monoclinic Hf2ScCu3Al6 [C2/m] | WC (remark: doubtful: it includes the strain energy of another functional's geometry) | HfCuAl2–ScCuAl2 mixing energy (P4/mmm endmembers as reference) -3.435 meV/atom